tungsten titanium vanadium oxide (WTi₂VO₈) (Cmmm, No. 65); MACE-MPA-0 (machine-learned potential) (remark: not the ground state; without LO-TO splitting); top zone-centre optical mode: 718 cm⁻¹
intermetallic Ca₆ZnAl (I4/mmm, No. 139); PBEsol (remark: without LO-TO splitting); top zone-centre optical mode: 213 cm⁻¹
BaPdCuGa2 (P4/nmm); PET-OMat-S (machine-learned potential) (remark: without LO-TO splitting); top zone-centre optical mode: 183 cm⁻¹
intermetallic ZrAgAl (P6̄2m, No. 189); PET-OMAD-S (machine-learned potential) (remark: without LO-TO splitting); top zone-centre optical mode: 312 cm⁻¹
chromium iron silicide (CrFeSi) (F4̄3m, No. 216); SevenNet-0 (machine-learned potential) (remark: without LO-TO splitting); top zone-centre optical mode: 372 cm⁻¹
intermetallic HfTa₄Nb₅ (P4/mmm, No. 123); PET-OMat-S (machine-learned potential) (remark: without LO-TO splitting); top zone-centre optical mode: 187 cm⁻¹
Co3PdNi2 (P-6m2); PET-OMat-S (machine-learned potential) (remark: without LO-TO splitting); top zone-centre optical mode: 282 cm⁻¹
Tl₂SeI₄ (I4/mmm, No. 139); PET-MAD-S 1.6 (machine-learned potential) (remark: without LO-TO splitting); top zone-centre optical mode: 141 cm⁻¹
NH₄At (P4̄3m, No. 215); PBEsol (remark: without LO-TO splitting); top zone-centre optical mode: 3081 cm⁻¹
intermetallic Ru₅Ir₆Co (Immm, No. 71); PET-OMat-S (machine-learned potential) (remark: without LO-TO splitting); top zone-centre optical mode: 227 cm⁻¹
intermetallic MoPt₂Cu (P4/mmm, No. 123); PET-OMat-S (machine-learned potential) (remark: without LO-TO splitting); top zone-centre optical mode: 218 cm⁻¹
Zr2PdSi2 (Immm); PBEsol (remark: without LO-TO splitting); top zone-centre optical mode: 443 cm⁻¹
titanium manganese rhodium germanide (TiMnRhGe) (F4̄3m, No. 216); PBEsol (remark: without LO-TO splitting); top zone-centre optical mode: 261 cm⁻¹
Hf6CuTe2 (P-62m); PBEsol (remark: without LO-TO splitting); top zone-centre optical mode: 234 cm⁻¹
strontium iridium cobalt oxide (SrIrCoO₆) (P312, No. 149); SG4 (remark: without LO-TO splitting); top zone-centre optical mode: 713 cm⁻¹
intermetallic MgHfBi (P4/nmm, No. 129); PBEsol (remark: without LO-TO splitting); top zone-centre optical mode: 229 cm⁻¹